crystal & space group & functional & result \\
\hline
NaYbCu2F8 & I422, #97 & r2SCAN+U & distance between the nearest copper and fluorine atoms 1.90 angstrom; distance between the nearest ytterbium and fluorine atoms 2.24 angstrom; distance between the nearest sodium and fluorine atoms 2.37 angstrom \\
Tl2CdBr2F2 & I4/mmm, #139 & r2SCAN+rVV10 & distance between the nearest cadmium and fluorine atoms 2.28 angstrom; distance between the nearest cadmium and bromine atoms 2.71 angstrom; distance between the nearest thallium and fluorine atoms 3.00 angstrom \\
NaSm2US6 & R3 & r2SCAN+rVV10 & distance between the nearest uranium and sulfur atoms 2.62 angstrom; distance between the nearest samarium and sulfur atoms 2.75 angstrom; distance between the nearest sodium and sulfur atoms 2.78 angstrom \\
In3GaBi2 & Pmc21, #26 & r2SCAN+rVV10 & distance between the nearest indium and bismuth atoms 3.05 angstrom; distance between the nearest gallium and bismuth atoms 3.16 angstrom; dNN(In–In) 3.23 angstrom \\
Cu3TiS4 & P-43m, #215 & DFT-r2SCAN & distance between the nearest titanium and sulfur atoms 2.27 angstrom; distance between the nearest copper and sulfur atoms 2.33 angstrom \\
YCo2SnC & Cmcm, #63 & DFT-r2SCAN & distance between the nearest cobalt and carbon atoms 1.71 angstrom; distance between the nearest cobalt and tin atoms 2.53 angstrom; distance between the nearest yttrium and carbon atoms 2.67 angstrom \\
Ca4CdF10 & R-3m, #166 & DFT-r2SCAN & distance between the nearest cadmium and fluorine atoms 2.33 angstrom; distance between the nearest calcium and fluorine atoms 2.35 angstrom \\
FeAs4 & C2/c, #15 & DFT-r2SCAN & distance between the nearest iron and arsenic atoms 2.32 angstrom \\
Mg2AuIn8 & P4/mmm, #123 & DFT-r2SCAN & distance between the nearest gold and indium atoms 2.87 angstrom; distance between the nearest magnesium and indium atoms 3.18 angstrom; dNN(In–In) 3.20 angstrom \\
Zr5Rh2Al4 & Pbam, #55 & DFT-r2SCAN & distance between the nearest zirconium and rhodium atoms 2.66 angstrom; distance between the nearest rhodium and aluminum atoms 2.73 angstrom; distance between the nearest zirconium and aluminum atoms 2.96 angstrom \\
Ca2HfS4 & Pbam, #55 & DFT-r2SCAN & distance between the nearest hafnium and sulfur atoms 2.52 angstrom; distance between the nearest calcium and sulfur atoms 2.79 angstrom \\
AuI & Cmme, #67 & r2SCAN+rVV10 & distance between the nearest gold and iodine atoms 2.63 angstrom \\
RbEuSb & P4/nmm, #129 & r2SCAN+rVV10 & distance between the nearest europium and antimony atoms 3.25 angstrom; distance between the nearest rubidium and antimony atoms 3.66 angstrom \\
BaNiB2O5 & P1 & r2SCAN+U & distance between the nearest boron and oxygen atoms 1.36 angstrom; distance between the nearest nickel and oxygen atoms 1.94 angstrom; distance between the nearest barium and oxygen atoms 2.71 angstrom \\
CaNi2Cu10 & Fmmm & DFT-r2SCAN & dNN(Cu–Cu) 2.38 angstrom; dNN(Ni–Ni) 2.38 angstrom; distance between the nearest nickel and copper atoms 2.40 angstrom; distance between the nearest calcium and copper atoms 2.96 angstrom \\
Cu2MnHfS4 & I-42m, #121 & DFT-r2SCAN & distance between the nearest copper and sulfur atoms 2.31 angstrom; distance between the nearest manganese and sulfur atoms 2.40 angstrom; distance between the nearest hafnium and sulfur atoms 2.41 angstrom \\
YPd2Au & P4/mmm, #123 & DFT-r2SCAN & distance between the nearest palladium and gold atoms 2.91 angstrom; distance between the nearest yttrium and palladium atoms 2.91 angstrom \\
KSrTbWO6 & F-43m, #216 & DFT-r2SCAN & distance between the nearest tungsten and oxygen atoms 1.92 angstrom; distance between the nearest terbium and oxygen atoms 2.23 angstrom; distance between the nearest potassium and oxygen atoms 2.94 angstrom; distance between the nearest strontium and oxygen atoms 2.94 angstrom \\
K2CrHf2S6 & C2/m, #12 & DFT-r2SCAN & distance between the nearest chromium and sulfur atoms 2.48 angstrom; distance between the nearest hafnium and sulfur atoms 2.53 angstrom; distance between the nearest potassium and sulfur atoms 3.14 angstrom \\
BaSr3Pd & Pmn21, #31 & r2SCAN+rVV10 & distance between the nearest strontium and palladium atoms 3.00 angstrom; distance between the nearest barium and palladium atoms 3.07 angstrom \\
BiPdScSe3 & P21/m, #11 & r2SCAN+rVV10 & distance between the nearest palladium and selenium atoms 2.54 angstrom; distance between the nearest scandium and selenium atoms 2.68 angstrom; distance between the nearest bismuth and palladium atoms 2.87 angstrom \\
Rb3AgMg2Cl8 & P-3m1, #164 & r2SCAN+rVV10 & distance between the nearest magnesium and chlorine atoms 2.27 angstrom; distance between the nearest silver and chlorine atoms 2.70 angstrom; distance between the nearest rubidium and chlorine atoms 3.10 angstrom \\
VPd5Ag2 & I4/mmm, #139 & DFT-r2SCAN & dNN(Pd–Pd) 2.70 angstrom; distance between the nearest vanadium and palladium atoms 2.70 angstrom; dNN(Ag–Ag) 2.81 angstrom \\
FeCo3 & Pnma, #62 & DFT-r2SCAN & dNN(Co–Co) 2.42 angstrom; distance between the nearest iron and cobalt atoms 2.43 angstrom \\